[PBE0-D3(BJ)] gas-phase reaction InMe(OH)2 → InMe(OH) + OH: R(In-O_LG) in the reactant, LG = leaving group = 1.993 Å, total Wiberg-Mayer bond order to the leaving ligand = 0.78, inverse compliance constant of the breaking bond = 283 N/m, atoms-in-molecules (AIM) charge on the leaving ligand in the reactant = -0.65 e, electronic dissociation energy to frozen fragments = 370 kJ mol⁻¹
[PBE0-D3(BJ)] gas-phase reaction In(NMe2)(OH)2 → In(NMe2)(OH) + OH: R(In-O_LG) in the reactant, LG = leaving group = 1.986 Å, total Wiberg-Mayer bond order to the leaving ligand = 0.79, inverse compliance constant of the breaking bond = 290 N/m, atoms-in-molecules (AIM) charge on the leaving ligand in the reactant = -0.64 e, electronic dissociation energy to frozen fragments = 353 kJ mol⁻¹
[PBE0-D3(BJ)] gas-phase reaction In(dmamp) → In + dmamp, dmamp: 1-dimethylamino-2-methyl-2-propoxo: R(In-O_LG) in the reactant, LG = leaving group = 2.071 Å, R(In-N_LG) in the reactant, LG = leaving group = 2.600 Å, total Wiberg-Mayer bond order to the leaving ligand = 0.99, atoms-in-molecules (AIM) charge on the leaving ligand in the reactant = -0.67 e, electronic dissociation energy to frozen fragments = 402 kJ mol⁻¹
[PBE0-D3(BJ)] the gas-phase reaction InMe2(hfac) → InMe2 + hfac, hfac: hexafluoroacetylacetonato: R(In-O_LG) in the reactant, LG = leaving group = 2.216 Å, total Wiberg-Mayer bond order to the leaving ligand = 0.73, atoms-in-molecules (AIM) charge on the leaving ligand in the reactant = -0.78 e, electronic dissociation energy to frozen fragments = 488 kJ mol⁻¹
[PBE0-D3(BJ)] gas-phase reaction In(OEt) → In + OEt: R(In-O_LG) in the reactant, LG = leaving group = 2.012 Å, total Wiberg-Mayer bond order to the leaving ligand = 0.87, inverse compliance constant of the breaking bond = 215 N/m, atoms-in-molecules (AIM) charge on the leaving ligand in the reactant = -0.70 e, electronic dissociation energy to frozen fragments = 346 kJ mol⁻¹
[PBE0-D3(BJ)] gas-phase reaction In(OMe)3 → In(OMe)2 + OMe: R(In-O_LG) in the reactant, LG = leaving group = 1.973 Å, total Wiberg-Mayer bond order to the leaving ligand = 0.78, inverse compliance constant of the breaking bond = 299 N/m, atoms-in-molecules (AIM) charge on the leaving ligand in the reactant = -0.61 e, electronic dissociation energy to frozen fragments = 281 kJ mol⁻¹